Calculated properties

At the r²SCAN shifted to the HSE06 gap level, K2AgCr2O8·2H2O (P-1) shows a calculated excess of the optical onset over the energy gap of 0.03 eV, a threshold energy for direct absorption of 10 per micrometer of 2.32 eV, a direct-transition absorption coefficient α(589 nm) of 0.00 per μm and a limiting efficiency of a 0.5-micrometre-thick solar cell based on the direct absorption spectrum of 7.6 %.